With PBE0, we obtain for KSePS (Cc, monoclinic) (in the KSeAsS lattice) a theoretical energy gap of 3.1 eV.
With PET-MAD-S 1.6 (machine-learned potential), we obtain for CuTe₂ (Pnnm, orthorhombic) a cell volume per atom of 25 Å^3/atom.
Calculations on Cd₆S₂Te₃Se (Cm, monoclinic) with BLYP (remark: doubtful: it includes the strain energy of another functional's geometry) yield a heat of formation of -0.5 eV/atom.
With rVV10, we obtain for Sn₂PtS₄Se₂ (P3m1, trigonal) (in the Ti₂PtS₄Se₂ lattice) (remark: without LO-TO splitting) a highest Γ-point phonon frequency of 356 cm⁻¹.